Calculated properties

Compound & System & Functional & Remark & Transition level above valence band of 4H-SiC (+1/0) [eV] \\
\hline
interstitial H near the interface of SiO$_{2}$ on the polar faces of 4H-SiC & d = 3.1 Å into a-SiO$_{2}$, interface 2 (4H-SiC C face, (000$\bar{1}$)), 1O bonded at charge +1, 1O bonded at charge -1 & TASK & one site in one model; one charge is only metastable; its rebonding leaves an atom further out short of a bond; the H stays a proton, with its electrons on the stack's own atoms; the same calculation in HSE06 missed its lab check & -0.06 \\